Simulation summary

[r²SCAN + spin-orbit coupling] Ba2Ca2P2Se (#139) (remark: The undoped crystal's own electrons and holes change the coefficient by 10 μV/K or more up to 10¹⁸ per cm³ at 600 K and up to 10¹⁹ at 900 K, and the second set's often at heavier doping and lower temperature too. Those values, of which some even have their sign reversed, hang on the gap, and on giving electrons and holes the same relaxation time. r2SCAN usually makes a gap too narrow. HSE06 gives these bands a gap of 1.00 eV): undoped Seebeck coefficient (a, 600 K) = -482 μV/K, undoped Seebeck coefficient (a, 900 K) = -347 μV/K, undoped Seebeck coefficient (c, 600 K) = 578 μV/K, undoped Seebeck coefficient (c, 900 K) = 438 μV/K